Computed values

When the Fe-Co-Pt compound FeCo2Pt2 [I4/mmm] is calculated with RPBE (remark: doubtful: it includes the strain energy of another functional's geometry), the formation energy per atom is -0.07 eV atom⁻¹.

We ran PET-OMat-S (machine-learned potential) on the Ru-Ni-Cu compound Ru2NiCu [R-3m] and found that its formation energy per atom is 0.23 eV atom⁻¹.

When HfV2GeO8 [P-4m2] is calculated with DFT (PBEsol), the formation energy per atom is -2.35 eV atom⁻¹.

We ran rev-vdW-DF2 on lead zinc sulfide (PbZnS2) [P-6m2] and found that its formation energy per atom is -0.51 eV atom⁻¹.

When ordered CsSn0.5Ge0.5I3 [P4/mmm] is calculated with DFT (PBEsol), the formation energy per atom is -1.05 eV atom⁻¹.

When zinc oxide (ZnO) is calculated with DFT (PBE), the formation energy per atom is -1.44 eV atom⁻¹. In the lab, it shows a formation enthalpy of -1.8 eV/atom (hexagonal, 293 K).

When hafnium zirconium vanadium nitride (HfZrVN3) [Imm2] is calculated with TPSS (remark: doubtful: it includes the strain energy of another functional's geometry), the formation energy per atom is -1.55 eV atom⁻¹.

We ran PBE+U on the Eu-Nd-Rh-Zn compound EuNdRh2Zn2 [Pnma] and found that its formation energy per atom is -0.51 eV atom⁻¹.

We ran PET-MAD-S 1.6 (machine-learned potential) on TaSi3CGe3 [Cm] and found that its formation energy per atom is 0.36 eV atom⁻¹.

When Li6NBr3 [Fm-3m] is calculated with SevenNet-l3i5+D3(BJ) (machine-learned potential), the formation energy per atom is -1.19 eV atom⁻¹.

We ran vdW-DF on Ba2SrHfTi2O9 [Cmmm] and found that its formation energy per atom is -3.51 eV atom⁻¹.

We ran rSCAN on lanthanum lead tantalum oxide (LaPb2TaO6) [Fm-3m] (remark: doubtful: it includes the strain energy of another functional's geometry) and found that its formation energy per atom is -2.43 eV atom⁻¹.